Calculated properties

## Mn-doped SiGe (F-43m, 7.3×10²⁰ cm⁻³, 3.12% of Si sites substituted), ordered alloy, periodic array of neutral dopants, at the undoped r2SCAN lattice, no spin-orbit coupling
TASK on r²SCAN geometries results
remark: not checked against measurements; its carriers are neither clearly free nor bound; the valence band edge is ill-defined
mean position of the minority-spin Mn d resonance in the conduction band with respect to the valence band top: 2.28 eV
bottom of the minority-spin Mn d level in the conduction band above the valence band edge: 1.57 eV
top of the minority-spin Mn d level in the conduction band above the valence band edge: 3.36 eV
occupation of the minority-spin Mn d state in the CB: 0.0 %
Mn projection of the minority-spin Mn d-like band in the CB: 43 %